Calculated properties

r2SCAN run on KMg2V4Si8O24 (P2/m) finished: largest atomic moment = 1.64 μB, magnetisation = 0.00 T, size of the spin polarisation at Fermi level = 1 %, lead of parallel spins over the best other order = -6 meV per magnetic atom
r2SCAN run on C6Hf5Zr (C2/m, No. 12) finished: formation energy = -1.07 eV/atom
r2SCAN run on AsGeRe3W25 (P4mm, No. 99) finished: volume = 15.8 Å³/atom
r2SCAN, harmonic run on Ag3Ba2NaTe9Y3 (Cmcm, No. 63) finished: lowest optical phonon at Γ (negative if imaginary) by r2SCAN = 35 cm⁻¹, highest phonon at Γ without the LO shift by r2SCAN = 161 cm⁻¹, lowest phonon among the waves that double the cell (negative if imaginary) by r2SCAN = 12 cm⁻¹, most imaginary phonon (negative, or 0 if there is none) by r2SCAN = 0 cm⁻¹, top of the phonon spectrum by r2SCAN = 168 cm⁻¹, mean phonon frequency by r2SCAN = 93 cm⁻¹